DFT (r2SCAN) predicts that triclinic Ca₂Ge₄O₉ (space group P-1) (element: Ge) has a mean screening shift of Ge 3d5/2 of 1.41 eV.